DFT results

| formula | case | method | remark | result |
|---|---|---|---|---|
| amorphous Si3N4 with 4.3 NH2 and 4.3 NH per nm² | reaction N-H* + Ru(EtCp)(dmpd) → N-Ru(EtCp)* + Hdmpd (Ru(EtCp)(dmpd) = (2,4-dimethylpentadienyl)(ethylcyclopentadienyl)ruthenium) at a full inhibitor layer of acetylacetone (enol) (bound by Hacac + NH2* → C5H7O2* + NH3; 3.4 per nm²), 1.16 nm² cell, gas at 10 Pa | transition-state theory on HSE06-D3(BJ)//r2SCAN+rVV10 | not checked against measurements; from a constrained structure, not a true saddle; its edge-sharing tetrahedra may be unusually reactive; one patch of a glass that a learned potential made; other bonds change too; the final products' energy is unknown; the slab has a lower form; with estimated vibrations | log10 of the net rate per site in s⁻¹, ignoring competing reactions (150 °C) -70.1; log10 of the net rate per site in s⁻¹, ignoring competing reactions (250 °C) -56.8; log10 of the net rate per site in s⁻¹, ignoring competing reactions (350 °C) -47.8 |
| PhEt adsorbed on α-cristobalite SiO2(101) with 4.9 single silanols per nm² | non-dissociative adsorption, θ = 0.61 nm⁻² | r2SCAN+rVV10 | - | deformation energy of the surface 0.11 eV; deformation energy of the adsorbate 0.03 eV; interaction energy of the deformed adsorbate and surface -0.83 eV; nonlocal dispersion term of the adsorption energy -0.35 eV |